Calculated properties

Crystal  Space group  System  experimental value  Theory  Remark  Largest local spin magnetic moment μ_spin [Bohr magnetons]
Hf2NbO8Ti  Pmmm, no. 47  -  -  PBE  doubtful: the run may have ended in a false, metastable or unconverged electronic or spin state  0.000
SSeW  P-3m1, no. 164  neutral tungsten vacancy, 24-atom simulation cell  -  PBE  -  0.000
ordered ZnTe0.25Se0.75  P-43m, no. 215  indium dopant on a zinc site, 1 of 16 replaced  -  PW91  -  0.130
As5In6P  P3m1, no. 156  neutral arsenic vacancy (site 2 of 5), 36-atom simulation cell  -  r²SCAN  -  0.063
CrF2  P21/c  -  ordered moment 4 μB (distorted rutile, for Cr)  RPBE  -  3.487
MoRb4S4  P-43m, no. 215  -  -  HSE06@PBE  -  1.353
ordered Zr0.25Ti0.75O2  C222, no. 21  neutral oxygen vacancy (site 3 of 3), 36-atom simulation cell  -  r²SCAN  -  0.218
BaSrTi2O6  R3m  Fe substituting for Ti (site 2 of 2), 1 in 8  -  PBEsol  -  2.936
marcasite FeTe2  -  (001) surface, 7.7 Å thick  -  HSE06  -  2.365
O4TaTi  Cmmm, no. 65  -  -  RPBE  -  0.598
FeAl2O4  Fd-3m  -  -  r²SCAN  -  3.229
Ru3HgC  R-3m  -  -  MS2  -  0.603
Al3CoCuRu  Amm2, no. 38  (010) surface, 4.1 Å thick  -  PBEsol  doubtful  0.361
ordered W0.5Mo0.5S2  P-3m1, no. 164  bismuth dopant on a molybdenum site, 1 of 8 replaced  -  HSE06  -  0.207
ordered WS1.5Se0.5  P3m1, no. 156  neutral tungsten vacancy (next to 6 S), +1% biaxial strain in the (0001) plane, 24-atom supercell  -  HSE06  -  0.000
MnGeCl6  R3  sheet, 2 layers  -  rev-vdW-DF2  -  4.372